First-principles data

Q: What does PET-OMat-S+D3(BJ) (machine-learned potential) give for a rhombohedral InGaAsBi(11-20) slab in R3m, no. 160 (film thickness 6.7 Å)?
A: The surface energy is 0.57 J/m².